Crystal	Space group	Case	Theory	Remark	Result
bilayer of GaSe-type GaInS2 (S-In-Ga-S from the bottom) on GaSe-type GaInS2 (S-Ga-In-S from the bottom) midway between AbbA BccB and AbbA CaaC stacking	-	sites labeled bottom to top, uppercase for anions and lowercase for cations	optB86b-vdW	not checked against measurements	total energy relative to the AbbA BccB-stacked bilayer 15.08 meV per unit cell; interlayer distance between facing atomic planes 3.118 Å
a-ZnSnO₃	-	reaction Zn-O + NH3 → Zn-NH2 + H-O of one molecule with one Zn-O bond, one typical site, d(Zn–O) = 2.1 Å, ∠Zn–O–X = 89°, 107° and 148° to this bond, attacked Zn coordination 6 O, leaving O coordination 3 Zn + 1 Sn	transition-state theory on r2SCAN+rVV10	not checked against measurements; a learned potential made the glass; other bonds change too; may be several orders of magnitude too high; the search is unsure in glasses with a metal; includes the molecule's move from another atom, where it may react more easily; no tunnelling or back reaction	base-10 logarithm of the unimolecular rate constant in s⁻¹ for reaction of the pre-reactive complex at 25 °C 5.9
O vacancy in the vicinity of the a-Al₂O₃/a-ZrO₂ interface	-	0.6 Å from interface 1 in a-ZrO₂, coordinated by 3 Zr	HISS	one site in one model; not converged with the cell's size; a lower structure may be missing; the same calculation in HSE06 missed its lab check	effective correlation energy U_eff at charge state +1 0.07 eV
non-crystalline SiO₂ bearing 4.1 surface OH groups per nm²	-	reaction O-H* + O-Ge(OH)3* → (O)2Ge(OH)2* + H2O (condensation; following O-H* + GeCl4 → O-GeCl3* + HCl and then O-GeCl3* + H2O → O-GeCl2(OH)* + HCl and then O-GeCl2(OH)* + H2O → O-GeCl(OH)2* + HCl and then O-GeCl(OH)2* + H2O → O-Ge(OH)3* + HCl; the grafted Ge is bonded to one O of the surface), simulation cell of area 1.45 nm²	HSE06-D3(BJ)//r2SCAN+rVV10	one patch of a glass that a learned potential made	calculated E_gap (thin slab, incl. surface states, before reaction) 7.04 eV; energy of the slab's highest occupied state with respect to vacuum prior to reaction -9.00 eV; pre-reaction slab LUMO (vs. vacuum) -1.96 eV; calculated transition-state bandgap of the thin slab with surface states included 7.24 eV; calculated thin-slab band gap with surface states for the product surface after any gaseous product has desorbed 7.38 eV; vacuum-referenced highest occupied level of the reacted slab once any volatile product has desorbed -9.23 eV
Ni3Si	Pm-3m	W on Ni's site, rich limits set by the pure elements or spontaneous vacancies, ignoring other compounds	r2SCAN	not checked against measurements	W impurity formation energy in the Ni-rich limit, referenced to bulk W 1.89 eV; W impurity formation energy in the Si-rich limit, referenced to bulk W 1.31 eV
IrO2	P42/mnm	interstitial Cl, another low site, Cl takes a site of O and pushes that atom out, Cl next to 3 Ir and 5 O, host O displaced off the lattice sites, 0.38 Å from the nearest ideal O site	r2SCAN	-	net Bader charge of chlorine -0.27 e; chlorine atomic volume V from Bader partitioning 14.7 Å^3
iridium silicide IrSi	Pnma	Cd in solid solution, chemical potentials bounded by the elemental phases or spontaneous vacancy formation, competing compounds not considered	PBEsol on r2SCAN geometries	the same calculation in r2SCAN missed its lab check; this route is in doubt	equilibrium activation energy Q for diffusion via Si vacancies in the Ir-rich limit, measured from its lowest-energy site 3.20 eV; activation energy for Si-vacancy-mediated diffusion at equilibrium under Si-rich conditions, referenced to the most stable site 7.14 eV
outward diffusion of F at the Mo(111) surface	-	1.9 F atoms/nm², from its most stable site up to 2.15 Å deep to that on the surface	BEEF-vdW on rescaled rev-vdW-DF2 geometries	not checked against measurements	zero-point-exclusive overall barrier height 0.70 eV
niobium silicide NbSi₂	P6₂22	Ni diffusing by the vacancy mechanism, Nb-site substitutional–vacancy pair, vacancy also on the Nb site	r2SCAN	not checked against measurements	impurity–vacancy binding energy (positive if attractive) 0.21 eV
BH2 adsorbed on Rh(211) precovered with 1.7 hfac per nm²	-	1.78 nm² cell, hfac: hexafluoroacetylacetonate	RPBE//rev-vdW-DF2	the same calculation in rev-vdW-DF2 missed its lab check on clean surfaces; the layer has a lower arrangement that the search missed; the search may have missed a lower arrangement of the layer	formation energy with BH₃(g) and H₂(g) as reference states -1.82 eV
amorphous In-Ga-Zn oxide (In:Ga:Zn = 3:1:2)	-	O atom (bonded to 3 In and 1 Zn; 3.47 Å from the defect) at interstitial H (charge -1; as a hydroxyl; nearest metals Zn at 2.6 Å, In at 2.8 Å, Ga at 2.8 Å, In at 2.8 Å and Zn at 2.9 Å)	LAK on r2SCAN geometries	such values missed their lab check; a learned potential made the glass; it may ionize in a larger cell; metals trap two of the electrons, and in HSE06 such forms are almost never as stable as charge +1	¹⁷O quadrupole coupling C_Q (eQV_zz/h) 3.75 MHz
monoclinic HfO₂	-	(Lu_Hf–Liᵢ) defect complex, charge +1, spin 1/2, about C1 symmetry, nucleus: O with 3 Hf at 2.05 to 2.15 Å, 2.7 Å from the atom with the most spin	HSE06	-	smallest-magnitude principal value of the ¹⁷O hyperfine tensor 0.91 MHz; intermediate-magnitude principal value of the ¹⁷O hyperfine tensor 1.13 MHz; largest-magnitude principal value of the ¹⁷O hyperfine tensor -23.1 MHz; core contribution to the ¹⁷O Fermi contact term 6.70 MHz
amorphous indium gallium zinc oxide with an atomic ratio of In:Ga:Zn = 10:1:1	-	O atom (bonded to 3 In and 1 Zn; 3.51 Å from the defect) at an O vacancy with one H 3.1 Å away (charge -1; as H on metal; the missing O was bonded to 4 In; the metals nearest to the vacant site are In at 1.7 Å, In at 1.9 Å, In at 2.2 Å, In at 3.1 Å and In at 3.7 Å)	HSE06 on r2SCAN geometries	such values missed their lab check; a learned potential made the glass; it may ionize in a larger cell; metals trap two of the electrons, and in HSE06 such forms are almost never as stable as charge +1	¹⁷O quadrupole coupling C_Q (eQV_zz/h) 3.44 MHz
homobilayer of antiparallel GaSe-type InTe in the AbbA CbbC configuration	-	sites labeled bottom to top, uppercase for anions and lowercase for cations	rev-vdW-DF2	not checked against measurements	wavenumber of the rigid-layer shear mode 13.9 cm^-1; ω_LBM (rigid layers) 19.2 cm^-1
reaction AlH2(EtCp)* → AlH(EtCp)* + H* on Al-terminated NiAl(100)	-	-	harmonic transition-state theory on r2SCAN+rVV10//rev-vdW-DF2	the same calculation in rev-vdW-DF2 missed its lab check on barriers	log10 of the reactive sticking probability at 300 °C 0.0
Co on W's site beside an adatom of H in free-standing monolayer 2H-WSe2	-	-	HSE06	such sites, shapes and spins missed their lab check	nearest-neighbour Co–Se distance in charge state -1 2.31 Å; QB(Co) at q = -1 0.42 e; nearest-neighbour H–Se distance in charge state -1 1.49 Å; H height above the top atomic layer in charge state -1 1.18 Å; QB(H) at q = -1 -0.11 e; total magnetic moment (spin only) in charge state -2 0.0 μ_B
gas-phase abstraction Mo((CH3)3CN)2(N(CH3)2)2 + H → Mo((CH3)3CN)2(CH3NCH2)(N(CH3)2) + H2	-	-	transition-state theory with Eckart tunneling on PW6B95-D3(BJ)//ωB97X-D3(BJ)	not checked against measurements	log₁₀ of the rate coefficient in cm³ molecule⁻¹ s⁻¹ at 100 °C in the high-pressure limit -11.3; log₁₀ of the rate coefficient in cm³ molecule⁻¹ s⁻¹ at 200 °C in the high-pressure limit -11.2; log₁₀ of the rate coefficient in cm³ molecule⁻¹ s⁻¹ at 300 °C in the high-pressure limit -11.1; log₁₀ of the rate coefficient in cm³ molecule⁻¹ s⁻¹ at 400 °C in the high-pressure limit -11.0
amorphous In-Ga mixed oxide with a molar In-to-Ga ratio of 1:5	-	O atom (bonded to 1 In and 2 Ga; 3.43 Å from the defect) at interstitial H (charge -1; as H on metal; nearest metals In at 1.8 Å, In at 2.0 Å, Ga at 2.8 Å, Ga at 2.8 Å and In at 3.2 Å)	LAK on r2SCAN geometries	such values missed their lab check; a learned potential made the glass; usually not the lowest form at this charge; includes a lasting rearrangement of the glass; the sign means little, as η is near 1	¹⁷O quadrupole coupling C_Q (eQV_zz/h) -4.69 MHz
gas-phase dissociative ionization e⁻ + GeCl3(OMe) → GeCl3⁺ + OCH3 + 2 e⁻	-	-	CCSD(T)//ωB97X-D3(BJ)	not checked against measurements	reaction threshold energy from thermochemistry at 0 K 12.26 eV
reaction Co(tmeda)(C2H5)Cl* → Co(tmeda)Cl* + C2H5* on Co(0001)	-	tmeda: tetramethylethylenediamine	optB88-vdW//rev-vdW-DF2	this method puts whole depositions too far uphill; a pose with a barely broken bond is lower	surface reaction energy ΔE, each adsorbate in its own cell -0.79 eV
one Ir adatom at the triangular-microfaceted B step of the Ag(111) surface	-	-	PBEsol	the adatom is metastable, as it's lower once it enters or rearranges the surface; functionals disagree on its spin	E_step − E_terrace (adatom at the lower step edge) -1.140 eV
c-Si	-	(Bi_Si–Siᵢ) defect complex, total spin moment of 0 μB in the +1 charge state and 1 μB in the 0 charge state, with a metastable structure in the +1 charge state	DD-r2SCAN	it has rearranged away from the named sites; such barriers missed their lab check, and real ones can be far lower	classical barrier to hole trapping by the defect in charge state 0, from configuration-coordinate curves 0.88 eV; ΔEb for h⁺ capture (Marcus), initial charge state 0 0.35 eV
zirconium boride ZrB₂	P6/mmm	point defect Ti_Zr	RPBE on r2SCAN geometries	not checked against measurements; may not be converged with the cell's size	heat of solution of titanium (references: bulk Ti and bulk Zr) 0.28 eV
wurtzite AlN with Y on 25% of the cation sites, with the dopants confined to every second basal plane	-	stress-free, Al36Y12N48 cell, uniform polarization reversal through the layered hexagonal structure	HSE06 on r2SCAN+rVV10 geometries	-	calculated band gap Eg (at the transition state) 2.80 eV
pristine bixbyite-type In₂O₃(111)	-	C atom (bonded to H and 2 O, and to O of the surface) of intact adsorbed HCOOH, adsorption density 0.56 nm⁻²	HSE06 ΔSCF on r2SCAN+rVV10 geometries	at best metastable, as a reacted form is lower; a bond of the surface opens	C 1s core-level binding energy (CLBE, from the surface's pre-adsorption vacuum level, aligned to one measured peak) 293.34 eV
CH₃N(CH₃)CH₂CH₂N(CH₂)CH₂* → CH₃N(CH₃)CH₂CH₂NCH₂* + CH₂* on Co/Si-terminated CoSi₂(110)	-	-	rev-vdW-DF2	not checked against measurements	surface reaction energy ΔE, each adsorbate in its own cell -0.98 eV
initially bare Cu(110), then modified (added S: 16.7 per nm²)	-	recoil ejection of S from the surface, kick along the outward normal to the S atom, which has 4 S-Cu bonds to the surface and is outermost, 0.72 nm² cell at 0 K, one trajectory after a recoil of 5.734 eV	r2SCAN molecular dynamics	-	displacement of S along the outward surface normal after 9.11 fs 0.52 Å; displacement of S along the outward surface normal after 19.53 fs 1.06 Å; displacement of S along the outward surface normal after 32.38 fs 1.58 Å; displacement of S along the outward surface normal after 45.71 fs 2.02 Å; displacement of S along the outward surface normal after 66.15 fs 2.54 Å; displacement of S along the outward surface normal after 91.38 fs 3.01 Å
bare rutile GeO2(110)	-	ordered monolayer of the alcohol C10H5F17O (R-OH → RO* + H*, R = 1H,1H,2H,2H-perfluorodecyl, H* on a surface anion), 2.24 molecules per nm², 2 per cell	r2SCAN+rVV10 on rev-vdW-DF2 geometries	not checked against measurements; sensitive to the slab's thickness	grafting energy per molecule from the vapour onto the ungrafted surface (favourable when negative) -2.45 eV
O vacancy with added N near the amorphous Al₂O₃/amorphous InGa₃Zn₂O₈ interface	-	distance from interface 2 into the amorphous InGa₃Zn₂O₈: 0.8 Å	r2SCAN	one site in one model; the glass itself may hold the carrier; the passivant doesn't stay bonded at the defect; includes a wider rearrangement of the stack; an unsure charge correction; the same calculation in HSE06 missed its lab check	thermodynamic transition level ε(+5/+4) relative to the valence band maximum of amorphous InGa₃Zn₂O₈ 0.89 eV; thermodynamic transition level ε(+4/+1) relative to the valence band maximum of amorphous InGa₃Zn₂O₈ 0.99 eV
amorphous InGaZnO₄ surface carrying 6.9 × 10¹⁴ OH/cm²	-	band of the O-H stretch of hydrogen-bonded OH bonded to In and Zr (one mode per cell) at the reacting site after the step O-ZrCl3* + H2O → O-ZrCl2(OH)* + HCl (earlier: ZrCl4 binds at O-H and loses Cl as HCl), simulation cell of 1.2 nm²	PBEsol	not checked against measurements; one small patch, and a learned potential made the glass; other bonds also changed, which the equation doesn't show; the product may have lower forms	per-cell infrared absorption intensity for light polarized normal to the surface 350 km/mol
O vacancy in the near-interface region of the SiO₂/4H-SiC stack with polar interfaces, model 3	-	1.1 Å into the a-SiO₂ from interface 1, (0001) Si face of 4H-SiC in contact with SiO₂, bonded to 2 Si	HISS	one site in one model; shallow levels aren't counted	stable charge state at the VBM of 4H-SiC 2 e; lowest-formation-energy charge state at the 4H-SiC conduction band minimum 0.00 e
gaseous ZrCpBr3	-	name: tribromo(cyclopentadienyl)zirconium	binary-encounter-Bethe (BEB) theory on G0W0 levels//ωB97X-D3(BJ)	not checked against measurements	Maxwellian-averaged ionization rate coefficient at an electron temperature of 2 eV 9.9e-16 m³/s; Maxwellian-averaged ionization rate coefficient at an electron temperature of 3 eV 7.9e-15 m³/s; Maxwellian-averaged ionization rate coefficient at an electron temperature of 5 eV 4.8e-14 m³/s; Maxwellian-averaged ionization rate coefficient at an electron temperature of 10 eV 2.3e-13 m³/s